First-principles data

Calculations on orthorhombic BaFe4O7 (barium iron oxide) [Pmmn, No. 59] with r2SCAN+U yield an E_f of -1.94 eV/atom.
Calculations on Co3Al3Cr2O12 [R3] with r2SCAN+U yield a ρ_calc of 5.20 g/cm^3 and an energy relative to competing phases of 55 meV/atom.
With r2SCAN, we obtain for orthorhombic strontium selenogallate [Cccm, No. 66] a theoretical energy band gap of 2.25 eV.
With HSE06, we obtain for rhombohedral Sr2La2N3Cl [R-3m, No. 166] (spin polarisation off) a theoretical direct gap Eg^dir of 1.59 eV and a ρ_calc of 5.36 g/cm^3.